Calculated properties

formula & case & theory & remark & quadrupole coupling C_Q of ⁷¹Ga [MHz] \\
\hline
a-InGaZnO$_4$ model prepared by cooling at 3 K/ps & Ga atom (bonded to 4 O; 3.87 Å from the defect) at interstitial H (charge -1; as a hydroxyl; nearest metals Zn at 2.3 Å, Ga at 2.3 Å, In at 2.5 Å, Ga at 2.8 Å and In at 2.8 Å) & LAK on r²SCAN geometries & such values missed their lab check; a learned potential made the glass; it may ionize in a larger cell; metals trap two of the electrons, and in HSE06 such forms are almost never as stable as charge +1; the sign means little, as η is near 1 & 9.2 \\